{"formula": "MgO", "sg": "Fm-3m", "case": "F on O's site, charge +1", "xc": "r2SCAN meta-GGA", "F off-site displacement Δr [Å]": 0.00}
{"formula": "monoclinic HfO2", "case": "F_O, O site with CN = 3, net defect charge -1 e", "xc": "r2SCAN meta-GGA", "F off-site displacement Δr [Å]": 0.20}
{"formula": "diamond cubic Si", "case": "F_Si, neutral charge state, 1 unpaired electron, off-site F, resembling a vacancy–interstitial pair", "xc": "r2SCAN meta-GGA", "remark": "rough, as its spin state depends on the k-points", "F off-site displacement Δr [Å]": 1.04}
{"formula": "diamond (C)", "case": "F_C, defect charge +2, spin magnetic moment 1 μ_B", "xc": "r2SCAN meta-GGA", "F off-site displacement Δr [Å]": 0.25}